Computed values

Ni-Fe compound Ni3Fe [I4/mmm, no. 139], platinum on the iron site (Pt_Fe), on 1 of 8 sublattice sites by PBE → substitution energy 0.04 eV
Zr-Rh-Al-Pb compound Zr2Rh4AlPb [R-3m, no. 166], tantalum on the zirconium site (Ta_Zr), on 1 of 8 sublattice sites by r2SCAN → substitution energy 1.02 eV
scandium indium oxide (ScIn3O6) [R3, no. 146], titanium on the scandium site (Ti_Sc), on 1 of 4 sublattice sites by r2SCAN → substitution energy 1.98 eV
ordered Hf0.5Ti0.5Te2 [P-3m1, no. 164], niobium on the hafnium site (Nb_Hf), on 1 of 4 sublattice sites by PET-MAD-S 1.6 (machine-learned potential) (remark: doubtful: it includes the strain energy of another functional's geometry) → substitution energy 1.56 eV
Ge7Si5 [P3m1, no. 156], aluminum on the silicon site (Al_Si) (site 2 of 5), on 1 of 15 sublattice sites by PET-OMat-S (machine-learned potential) → substitution energy 0.24 eV
ordered CdS0.5Se0.5 [R3m, no. 160], phosphorus on the selenium site (P_Se), on 1 of 7 sublattice sites by PET-OMat-S (machine-learned potential) → substitution energy 1.81 eV
Mg3S2Se [P3m1, no. 156], tellurium on the sulfur site (Te_S) (site 2 of 2), on 1 of 8 sublattice sites by PET-OMat-S (machine-learned potential) → substitution energy 1.32 eV
gamma-Ge3N4 [Fd-3m, no. 227], sulfur on the nitrogen site (S_N), on 1 of 16 sublattice sites by PBEsol → substitution energy 2.44 eV
calcium zinc antimonide (CaZn2Sb2) [P-3m1, no. 164], copper on the zinc site (Cu_Zn), on 1 of 12 sublattice sites by PET-OMat-S (machine-learned potential) → substitution energy 0.43 eV
niobium nickel silicide (NbNiSi) [F-43m, no. 216], titanium on the niobium site (Ti_Nb), on 1 of 8 sublattice sites by PET-MAD-S 1.6 (machine-learned potential) → substitution energy -1.45 eV
cubic ZnS, nitrogen on the sulfur site (N_S), on 1 of 16 sublattice sites by LDA (remark: doubtful) → substitution energy 2.66 eV
ordered Zn0.5Cd0.5Ge0.5Si0.5O3 [R3, no. 146], gallium on the cadmium site (Ga_Cd), on 1 of 4 sublattice sites by r2SCAN+D3(BJ) (remark: doubtful: it includes the strain energy of another functional's geometry) → substitution energy 0.98 eV
lutetium scandium tantalum oxide (LuScTa2O8) [P2, no. 3], tungsten on the tantalum site (W_Ta) (site 1 of 2), on 1 of 4 sublattice sites by PBE (remark: doubtful: it includes the strain energy of another functional's geometry) → substitution energy 3.71 eV